NH2/NH-terminated β-Si3N4(0001) (6.0 NH2 nm⁻², 6.0 NH nm⁻²), reaction N-SiCl3* + NH2 → N-SiCl2(NH2)* + Cl (ligand's substitution by a radical; following N-H* + SiCl4 → N-SiCl3* + HCl; the grafted Si is bonded to one NH of the surface), surface cell area 1.50 nm²
functional: rev-vdW-DF2//r2SCAN+rVV10
remark: not checked against measurements; the surface has already gained unpaired spins
adsorption energy before reaction, E(adsorbed) − E(separated): -1.19 eV

Pt(111) with one fcc-bound O atom per four top-layer Pt atoms (2×2 periodicity), C atom (in C9H15Pt; bonded to 3 H and Pt; 5.1 Å above the adsorbate-free surface's top heavy atom) of the adsorbed product of the step Pt(MeCp)Me3 → C9H15Pt* + H* (Pt(MeCp)Me3 dissociates at a C-H bond of the ring's methyl), θ = 0.94 nm⁻²
functional: PBEsol ΔSCF on r2SCAN+rVV10 geometries
remark: its lab check passed, but had no case like this; the program warned about the relaxation's electronic state; the product may have lower forms; a charge-transfer final state, so the main line may lie higher
BE(C 1s) relative to the Fermi edge with single-line experimental calibration: 283.88 eV